Simulation summary

With LDA, we obtain for ordered Hf<sub>0.5</sub>Zr<sub>0.25</sub>Ti<sub>0.25</sub>Ir<sub>2</sub>Zn in Imm2 (remark: doubtful: it includes the strain energy of another functional's geometry) an energy of mixing ΔE<sub>mix</sub> (reference states: HfTiIr<sub>4</sub>Zn<sub>2</sub> and HfZrIr<sub>4</sub>Zn<sub>2</sub>, both in space group I-4m2) of 4.314 meV atom⁻¹.